formula	symmetry	case	functional	remark	result	measured
MgSnSi2O6	-	neutral Va_O defect (next to 1 Mg and 2 Si) in a sheet, simulation box of 30 atoms	HSE	-	theoretical largest gap near E_F 2.871 eV; theoretical energy of the lowest unoccupied state relative to the highest occupied state 2.871 eV	-
CrOF3	P41	vanadium atom occupying a chromium lattice site, 1 in every 8 substituted	r2SCAN+rVV10	-	theoretical largest gap near E_F 1.802 eV; theoretical energy of the lowest unoccupied state relative to the highest occupied state 1.802 eV	-
ReSeTe	-	sheet	HSE	-	theoretical largest gap near E_F 1.712 eV; theoretical energy of the lowest unoccupied state relative to the highest occupied state 1.712 eV	-
Y3Sc2In2N7	R3m	Ca substituting for Y (site 1 of 3), 1 in 9	HSE	-	theoretical largest gap near E_F 1.967 eV; theoretical energy of the lowest unoccupied state relative to the highest occupied state 0.000 eV	-
CdS	R3m	-	HSE	-	theoretical largest gap near E_F 2.162 eV; theoretical energy of the lowest unoccupied state relative to the highest occupied state 2.162 eV	CdS (phase not stated): band gap = 2.43 eV (298 K, direct, bulk value)
La2NiPtO6	C2/m	-	r2SCANh	not the ground state	theoretical largest gap near E_F 2.951 eV; theoretical energy of the lowest unoccupied state relative to the highest occupied state 2.951 eV; maximum spin magnetic moment on a single atom 1.696 μ_B	-
Na2ThP2	P-3m1	As_P defect, 1 in every 18 substituted	TASK	-	theoretical largest gap near E_F 2.282 eV; theoretical energy of the lowest unoccupied state relative to the highest occupied state 2.282 eV	-
BaUSi2O8	Cmcm	-	DSH	-	theoretical largest gap near E_F 7.254 eV; theoretical energy of the lowest unoccupied state relative to the highest occupied state 7.254 eV	-